Computed values

## a-Si<sub>3</sub>N<sub>4</sub> with 4.3 NH<sub>2</sub>/nm² and 4.3 NH/nm², reaction [CH3O3S]* + Ru(EtCp)2 → EtCp* + [CH3O3S]Ru(EtCp) (Ru(EtCp)2 = bis(ethylcyclopentadienyl)ruthenium) at a full inhibitor layer of methanesulfonic acid (bound by MeSO3H + NH2* → CH3SO3* + NH3; 3.4 per nm²), 10 Pa gas pressure, 1.16 nm² cell
transition-state theory on optB88-vdW//r2SCAN+rVV10 results
remark: not checked against measurements; from a constrained structure, not a true saddle; its edge-sharing tetrahedra may be unusually reactive; one patch of a glass that a learned potential made; the slab has a lower form; with estimated vibrations
log10(k/s⁻¹) from the adsorbed state at 250 °C: -43.2

## a-SiO<sub>2</sub> (4.1 OH/nm²), reaction Ru(acac)2(CO)2 → Ru(acac)2(CO)* + CO (Ru(acac)2(CO)2 = bis(acetylacetonato)dicarbonylruthenium) at a full inhibitor layer of acetic acid (bound by AcOH + OH* → C2H3O2* + H2O; 3.4 per nm²), less one molecule per cell,, 10 Pa gas pressure, 1.45 nm² cell
transition-state theory on rev-vdW-DF2//r2SCAN+rVV10 results
remark: not checked against measurements; one patch of a glass that a learned potential made; the slab has a lower form; with estimated vibrations
log10(k/s⁻¹) from the adsorbed state at 250 °C: -10.2

## a-Al<sub>2</sub>O<sub>3</sub> (7.2 OH/nm²), reaction Mo(CO)6 → Mo(CO)5* + CO at a full inhibitor layer of 1-octanethiol (bound by OctSH + OH* → C8H17S* + H2O; 4.5 per nm²), 10 Pa gas pressure, 1.11 nm² cell
transition-state theory on optB88-vdW//r2SCAN+rVV10 results
remark: not checked against measurements; from a constrained structure, not a true saddle; one patch of a glass that a learned potential made; the slab has a lower form; with estimated vibrations
log10(k/s⁻¹) from the adsorbed state at 250 °C: -33.1

## amorphous HfO2 with 6.7 OH per nm², reaction O-H* + HfCpCl3 → O-Hf(C5H5)Cl2* + HCl (HfCpCl3 = trichloro(cyclopentadienyl)hafnium) at a full inhibitor layer of bis(dimethylamino)dimethylsilane (bound by SiMe2(NMe2)2 + H* → SiC4H12N* + C2H7N; 1.7 per nm²), less one molecule per cell,, 1.19 nm² cell, gas at 10 Pa
transition-state theory on rev-vdW-DF2//r2SCAN+rVV10 results
remark: not checked against measurements; from a constrained structure, not a true saddle; one patch of a glass that a learned potential made; with estimated vibrations
log10(k/s⁻¹) from the adsorbed state at 250 °C: 9.3